First-principles data

N2H4* + Cl* → NH2NH* + HCl* on Rh(100) by harmonic transition-state theory on optB88-vdW//rev-vdW-DF2 (remark: the same calculation in rev-vdW-DF2 missed its lab check on barriers; only an estimate, as no saddle converged; a reactant or product has no intact minimum) → base-10 logarithm of the per-site forward rate constant in s⁻¹ at 200 °C and unit coverages -2.7, base-10 logarithm of the per-site forward rate constant in s⁻¹ at 300 °C and unit coverages 0.1, base-10 logarithm of the per-site forward rate constant in s⁻¹ at 400 °C and unit coverages 2.0
SiH2I2(ads) → SiHI2(ads) + H(ads) on tetragonal MoSi2(110) (Mo/Si termination) by harmonic transition-state theory on rev-vdW-DF2 (remark: this method missed its lab check on barriers; it probably has a faster way to split) → log10 k_fwd (s⁻¹) at 200 °C 7.1, log10 k_fwd (s⁻¹) at 300 °C 8.1, log10 k_fwd (s⁻¹) at 400 °C 8.8, log10 kb (s⁻¹ per site, unit coverages) at 300 °C 7.5, log₁₀ of the surface reaction probability per collision from the gas phase at 300 °C 0.0
reaction MoO2(acac)2* → MoO2(acac)* + acac* on Mo(110) precovered with 1.7 acac per nm², 1.75 nm² cell, acac: acetylacetonate by harmonic transition-state theory on optB88-vdW//rev-vdW-DF2 (remark: the same calculation in rev-vdW-DF2 missed its lab check on clean surfaces' barriers; the layer rearranges into a higher form than its reference, and a lower one may exist; the search may have missed a lower arrangement of the layer; may be too fast, as any rise to the separated fragments isn't counted) → log10 k_fwd (s⁻¹) at 200 °C 0.8, log10 k_fwd (s⁻¹) at 300 °C 2.9, log10 k_fwd (s⁻¹) at 400 °C 4.4, decadic logarithm of the reactive sticking coefficient at 300 °C in the absence of blocking by the layer 0.0
reaction Al(N(CH3)2)3* → Al(N(CH3)2)2* + N(CH3)2* on Al-terminated RuAl(100) precovered with 1.9 (EtCp) per nm², A = 1.61 nm² by harmonic transition-state theory on optB88-vdW//rev-vdW-DF2 (remark: the same calculation in rev-vdW-DF2 missed its lab check on clean surfaces' barriers; the layer rearranges into a higher form than its reference, and a lower one may exist; the layer has a lower arrangement that the search missed; the search may have missed a lower arrangement of the layer; may be too fast, as any rise to the separated fragments isn't counted) → log10 k_fwd (s⁻¹) at 200 °C 4.7, log10 k_fwd (s⁻¹) at 300 °C 6.2, log10 k_fwd (s⁻¹) at 400 °C 7.3
reaction CH3CH2OH* → CH2CH2OH* + H* on Ru(0001) precovered with 2.9 TMM per nm², 1.02 nm² cell, tmm: trimethylenemethane by harmonic transition-state theory on optB88-vdW//rev-vdW-DF2 (remark: the same calculation in rev-vdW-DF2 missed its lab check on clean surfaces' barriers) → log10 k_fwd (s⁻¹) at 200 °C -4.9, log10 k_fwd (s⁻¹) at 300 °C -2.3, log10 k_fwd (s⁻¹) at 400 °C -0.4, log10 kb (s⁻¹ per site, unit coverages) at 300 °C 5.4, decadic logarithm of the reactive sticking coefficient at 300 °C in the absence of blocking by the layer -14.4
IrH(CO)4(ads) → Ir(CO)4(ads) + H(ads) on Ir(111) at a NH precoverage of 5.8 nm⁻², A = 1.03 nm² by harmonic transition-state theory on rev-vdW-DF2 (remark: this method missed its lab check on clean surfaces' barriers; the layer rearranges into a higher form than its reference, and a lower one may exist; an adsorbed state may be short-lived; may be too fast, as any rise to the separated fragments isn't counted) → log10 k_fwd (s⁻¹) at 200 °C 12.4, log10 k_fwd (s⁻¹) at 300 °C 12.6, log10 k_fwd (s⁻¹) at 400 °C 12.7
the reaction SiO* → O* + Si* on Si-terminated Mo3Si(110) precovered with 17.7 Si per nm², 1.35 nm² cell by harmonic transition-state theory on optB88-vdW//rev-vdW-DF2 (remark: the same calculation in rev-vdW-DF2 missed its lab check on clean surfaces' barriers; the surface itself rearranges; the barrier may be too high, as the path starts above the reactants' lowest state; the search may have missed a lower arrangement of the layer) → log10 k_fwd (s⁻¹) at 200 °C 2.8, log10 k_fwd (s⁻¹) at 300 °C 4.6, log10 k_fwd (s⁻¹) at 400 °C 5.8, log10 kb (s⁻¹ per site, unit coverages) at 300 °C 3.0
reaction ZrCpCl3* + H* → ZrCl3* + CpH* on Si-terminated ZrSi2(021) (axes c < a < b) by harmonic transition-state theory on optB88-vdW//rev-vdW-DF2 (remark: the same calculation in rev-vdW-DF2 missed its lab check on barriers; the saddle is only one stage's, and another may be higher; DFT didn't follow the whole path) → base-10 logarithm of the per-site forward rate constant in s⁻¹ at 200 °C and unit coverages -8.7, base-10 logarithm of the per-site forward rate constant in s⁻¹ at 300 °C and unit coverages -4.8, base-10 logarithm of the per-site forward rate constant in s⁻¹ at 400 °C and unit coverages -1.9, log10 kb (s⁻¹ per site, unit coverages) at 300 °C -1.9
reaction AlH(CH3)2* → AlH(CH3)* + CH3* on Al/Sc-terminated Al3Sc(111) precovered with 2.5 Me-amd per nm², 2.03 nm² cell, Me-amd: N,N'-dimethylacetamidinate by harmonic transition-state theory on rev-vdW-DF2 (remark: this method missed its lab check on clean surfaces' barriers; the barrier may be too high, as the path starts above the reactants' lowest state; the surface itself rearranges; the layer rearranges into a higher form than its reference, and a lower one may exist) → log10 k_fwd (s⁻¹) at 200 °C 3.3, log10 k_fwd (s⁻¹) at 300 °C 4.8, log10 k_fwd (s⁻¹) at 400 °C 5.9, log10 kb (s⁻¹ per site, unit coverages) at 300 °C 6.1, decadic logarithm of the reactive sticking coefficient at 300 °C in the absence of blocking by the layer -0.1
Nb(CH3)3Cl2* → Nb(CH3)3Cl* + Cl* on Si-terminated NbSi2(10-12) with 13.7 Si/nm² preadsorbed, A = 1.53 nm² by harmonic transition-state theory on RPBE//rev-vdW-DF2 (remark: an adsorbed state may be short-lived; a ligand has nearly left the adsorbed molecule; the layer has a lower arrangement that the search missed; the barrier may be too high, as the path starts above the reactants' lowest state; may be too fast, as any rise to the separated fragments isn't counted; the reactant is unbound in this method, so this means little) → log10 k_fwd (s⁻¹) at 200 °C 0.0, log10 k_fwd (s⁻¹) at 300 °C 2.0, log10 k_fwd (s⁻¹) at 400 °C 3.4
the reaction SiF3N(CH3)2* → SiF2N(CH3)2* + F* on Si/Ti-terminated Ti5Si3(0001) by harmonic transition-state theory on rev-vdW-DF2 (remark: this method missed its lab check on barriers; the program warned about an electronic state; the barrier may be too low, as DFT didn't follow the whole path) → log10 k_fwd (s⁻¹) at 200 °C 11.9, log10 k_fwd (s⁻¹) at 300 °C 12.1, log10 k_fwd (s⁻¹) at 400 °C 12.2, log10 kb (s⁻¹ per site, unit coverages) at 300 °C -1.3, log₁₀ of the surface reaction probability per collision from the gas phase at 300 °C 0.0
reaction Si2H6* → 2 SiH3* on Si-terminated NiSi2(111) precovered with 7.8 CO per nm², A = 1.15 nm² by harmonic transition-state theory on rev-vdW-DF2 (remark: this method missed its lab check on clean surfaces' barriers; the surface itself rearranges; the layer rearranges into a lower form than its reference; the layer has a lower arrangement that the search missed; counts from the reactant's rearranged layer; the top may be too high, as its layer is in a higher form than the reactant's; the layer is metastable) → log10 k_fwd (s⁻¹) at 200 °C -2.9, log10 k_fwd (s⁻¹) at 300 °C -0.4, log10 k_fwd (s⁻¹) at 400 °C 1.3
the reaction SiI3* → SiI2* + I* on Si/Ti-terminated C54-TiSi2(131) (axes a < b < c) by harmonic transition-state theory on r2SCAN+rVV10//rev-vdW-DF2 (remark: the same calculation in rev-vdW-DF2 missed its lab check on barriers) → log10 k_fwd (s⁻¹) at 200 °C 11.9, log10 k_fwd (s⁻¹) at 300 °C 12.0, log10 k_fwd (s⁻¹) at 400 °C 12.1, log10 kb (s⁻¹ per site, unit coverages) at 300 °C 8.2
reaction ZrCp2* → Zr(cyclo[CCHCHCHCH])(Cp)* + H* on Al-terminated D023-ZrAl3(110) by harmonic transition-state theory on r2SCAN+rVV10//rev-vdW-DF2 (remark: the same calculation in rev-vdW-DF2 missed its lab check on barriers) → log10 k_fwd (s⁻¹) at 200 °C 3.5, log10 k_fwd (s⁻¹) at 300 °C 5.1, log10 k_fwd (s⁻¹) at 400 °C 6.1
forward step from cyclo[CH2CH2CH2CH2CH2CH2CH2CH]* to cyclo[CH2CH2CH2CH2CH2CH2CHCH]* + H* on the Al/Cu-terminated (101) surface of θ-CuAl2 by harmonic transition-state theory on optB88-vdW//rev-vdW-DF2 (remark: the same calculation in rev-vdW-DF2 missed its lab check on barriers) → log10 k_fwd (s⁻¹) at 200 °C 2.1, log10 k_fwd (s⁻¹) at 300 °C 4.0, log10 k_fwd (s⁻¹) at 400 °C 5.4, log10 kb (s⁻¹ per site, unit coverages) at 300 °C 6.8
reaction AlCpCl* → Al(Cp)* + Cl* on Al-terminated Ni2Al3(10-11) by harmonic transition-state theory on r2SCAN+rVV10//rev-vdW-DF2 (remark: the same calculation in rev-vdW-DF2 missed its lab check on barriers; the saddle has no imaginary mode on a rigid slab; the saddle is mainly another motion than the bond's breaking) → log10 k_fwd (s⁻¹) at 200 °C 10.9, log10 k_fwd (s⁻¹) at 300 °C 11.5, log10 k_fwd (s⁻¹) at 400 °C 11.8, log10 kb (s⁻¹ per site, unit coverages) at 300 °C 8.6